Computed values

compound  space group  case  method  remark  result
LaYMn4Si4  Cmmm  -  HISS  -  magnetization M 1.63 μB/atom
RhNiAgAl3  Amm2  -  MACE-MPA-0 (machine-learned potential)  -  lowest optical phonon frequency at Γ (imaginary shown as negative) 64.58 cm⁻¹
Nb3VAu2  C2/m  -  PET-OMAD-S (machine-learned potential)  -  heat of formation -0.08 eV/atom
NbSn2Se6  C2/m  at 1.5 gigapascals  HSE06+D3(BJ)  -  theoretical Eg 0.00 eV
TlC4O2F2  P-1  +1.5% uniaxial strain along [010], other dimensions held  HSE  doubtful: it relaxed to a cell whose proportions differ from the given one's by over 8%  theoretical minimum direct band gap 4.565 eV; energy relative to the unstrained structure -0.148 meV per atom; tension-positive uniaxial stress 0.266 GPa
Nb2W7  P-3m1  -  PBEsol+DMFT  -  highest long-lived on-site d-electron moment in the paramagnetic (PM) phase 0.055 Bohr magnetons; max. d-shell μ_inst 1.696 Bohr magnetons; quasiparticle mass enhancement factor m*/mb 1.018
MgZn5Te6  P3m1  -  MN15  -  theoretical Eg 3.29 eV
Ge2SnSiO8  Pmmm  -2% uniaxial deformation along [001]  evGW0@PBEsol  -  theoretical Eg 4.29 eV
TaIr2Al5  I4/mmm  -  TPSS  doubtful: it includes the strain energy of another functional's geometry  heat of formation -0.59 eV/atom
U2Fe3Si  P6_3/mmc  -  BEEF-vdW  doubtful: it includes the strain energy of another functional's geometry  heat of formation -0.35 eV/atom
Sr2HfNiO6  P4/mmm  -1.5% biaxial strain in the (110) plane  HSE  -  theoretical Eg 0.00 eV
V2W2Mo3  C2/m  -  r²SCAN  -  atomic volume 15.1 Å^3/atom